First-principles data

Calculations on TaNb₂ [Cmmm, no. 65] with PBEsol yield a wavenumber of the lowest-lying optical phonon at the Brillouin zone centre (negative if imaginary) of 98.04 cm^-1.
With PET-MAD-S 1.6 (machine-learned potential), we obtain for AuSnSb [P3m1] a wavenumber of the lowest-lying optical phonon at the Brillouin zone centre (negative if imaginary) of 74.76 cm^-1.